{"compound": "orthorhombic CuSSmTe", "space_group": "Pbca", "method": "r²SCAN", "VBM-referenced center of mass of the occupied Te 5p partial DOS [eV]": -3.08, "S 3p orbital occupancy per atom": 4.8, "VBM-referenced center of mass of the occupied S 3p partial DOS [eV]": -3.89}
{"compound": "orthorhombic AlScTe3", "space_group": "Ama2", "method": "r2SCAN+rVV10", "VBM-referenced center of mass of the occupied Te 5p partial DOS [eV]": -2.35}
{"compound": "monoclinic ordered Sn0.5Ge0.5Te", "space_group": "Pm", "method": "r2SCAN+rVV10", "VBM-referenced center of mass of the occupied Ge 4p partial DOS [eV]": -3.82, "Te 5s orbital occupancy per atom": 1.8, "VBM-referenced center of mass of the occupied Te 5s partial DOS [eV]": -11.83, "Te 5p orbital occupancy per atom": 4.2, "VBM-referenced center of mass of the occupied Te 5p partial DOS [eV]": -3.40}
{"compound": "monoclinic RbS6Sb", "space_group": "P21/c", "method": "r2SCAN+rVV10", "VBM-referenced center of mass of the occupied S 3p partial DOS [eV]": -3.21}
{"compound": "La5C2I9", "space_group": "P-1", "method": "r2SCAN+rVV10", "VBM-referenced center of mass of the occupied I 5p partial DOS [eV]": -3.23}
{"compound": "rhombohedral Bi2Po2S", "space_group": "R-3m", "method": "r2SCAN+rVV10", "VBM-referenced center of mass of the occupied S 3p partial DOS [eV]": -2.78}
{"compound": "cubic perovskite TlMnCl3", "space_group": "Pm-3m", "method": "r2SCAN+U+rVV10", "VBM-referenced center of mass of the occupied Cl 3p partial DOS [eV]": -1.95}
{"compound": "triclinic Rb2S7Sb4", "space_group": "P-1", "method": "r2SCAN+rVV10", "VBM-referenced center of mass of the occupied S 3p partial DOS [eV]": -2.07}
{"compound": "Tl2TcI2Br4", "space_group": "C2/m", "method": "r2SCAN+rVV10", "VBM-referenced center of mass of the occupied I 5p partial DOS [eV]": -1.59, "Br 4p orbital occupancy per atom": 5.3, "VBM-referenced center of mass of the occupied Br 4p partial DOS [eV]": -1.99}
{"compound": "trigonal AgCdCl6Tl", "space_group": "P-31c", "method": "r2SCAN+rVV10", "VBM-referenced center of mass of the occupied Cd 4d partial DOS [eV]": -7.41, "Cl 3p orbital occupancy per atom": 5.5, "VBM-referenced center of mass of the occupied Cl 3p partial DOS [eV]": -2.39}
{"compound": "tetragonal Br4Cl2Cs2Se", "space_group": "I4/mmm", "method": "r2SCAN+rVV10", "VBM-referenced center of mass of the occupied Cl 3p partial DOS [eV]": -1.80}
{"compound": "orthorhombic Sb2Se2Te", "space_group": "Pnma", "method": "r2SCAN+rVV10", "VBM-referenced center of mass of the occupied Te 5p partial DOS [eV]": -2.31, "Se 4p orbital occupancy per atom": 4.5, "VBM-referenced center of mass of the occupied Se 4p partial DOS [eV]": -3.01}
{"compound": "monoclinic AuMgSe2Tl", "space_group": "P2/c", "method": "r2SCAN+rVV10", "VBM-referenced center of mass of the occupied Se 4p partial DOS [eV]": -2.28}
{"compound": "RbAgPaTe3", "space_group": "Cmcm", "method": "r2SCAN+rVV10", "VBM-referenced center of mass of the occupied Pa 5f partial DOS [eV]": -0.68, "Te 5s orbital occupancy per atom": 1.7, "VBM-referenced center of mass of the occupied Te 5s partial DOS [eV]": -11.03, "Te 5p orbital occupancy per atom": 4.6, "VBM-referenced center of mass of the occupied Te 5p partial DOS [eV]": -2.50}
{"compound": "tetragonal Cl5Tl2V", "space_group": "P4/mmm", "method": "r2SCAN+U+rVV10", "VBM-referenced center of mass of the occupied Cl 3p partial DOS [eV]": -2.28}
{"compound": "tetragonal Br6OsTl2", "space_group": "I4/mmm", "method": "r2SCAN+rVV10", "VBM-referenced center of mass of the occupied Br 4p partial DOS [eV]": -2.94}
{"compound": "trigonal Br3ClGd2H2", "space_group": "P3m1", "method": "r2SCAN+rVV10", "VBM-referenced center of mass of the occupied Br 4p partial DOS [eV]": -1.91, "Cl 3p orbital occupancy per atom": 5.4, "VBM-referenced center of mass of the occupied Cl 3p partial DOS [eV]": -2.70}
{"compound": "trigonal Br6KNbRb", "space_group": "P-31c", "method": "r2SCAN+rVV10", "VBM-referenced center of mass of the occupied Br 4p partial DOS [eV]": -3.04}
{"compound": "monoclinic BiCsS3Sn", "space_group": "P21/m", "method": "r2SCAN+rVV10", "VBM-referenced center of mass of the occupied Sn 5s partial DOS [eV]": -6.18, "Sn 5p orbital occupancy per atom": 2.0, "S 3p orbital occupancy per atom": 4.8, "VBM-referenced center of mass of the occupied S 3p partial DOS [eV]": -2.66}
{"compound": "monoclinic Bi2I2STe", "space_group": "Pm", "method": "r2SCAN+rVV10", "VBM-referenced center of mass of the occupied Te 5p partial DOS [eV]": -1.53, "S 3p orbital occupancy per atom": 4.6, "VBM-referenced center of mass of the occupied S 3p partial DOS [eV]": -2.14, "I 5p orbital occupancy per atom": 5.3, "VBM-referenced center of mass of the occupied I 5p partial DOS [eV]": -1.84}
{"compound": "monoclinic K2MnTe6Zr2", "space_group": "C2/m", "method": "r2SCAN+rVV10", "VBM-referenced center of mass of the occupied Te 5s partial DOS [eV]": -10.79, "Te 5p orbital occupancy per atom": 4.7, "VBM-referenced center of mass of the occupied Te 5p partial DOS [eV]": -2.37}
{"compound": "GdCuS2", "space_group": "P21/c", "method": "r²SCAN", "VBM-referenced center of mass of the occupied S 3p partial DOS [eV]": -3.33}
{"compound": "orthorhombic Br6Cs2GaTi", "space_group": "Immm", "method": "r2SCAN+U+rVV10", "VBM-referenced center of mass of the occupied Ti 3d partial DOS [eV]": -1.99, "Br 4p orbital occupancy per atom": 5.5, "VBM-referenced center of mass of the occupied Br 4p partial DOS [eV]": -2.40}
{"compound": "trigonal Br7In3Se", "space_group": "P3m1", "method": "r2SCAN+rVV10", "VBM-referenced center of mass of the occupied Br 4p partial DOS [eV]": -1.63}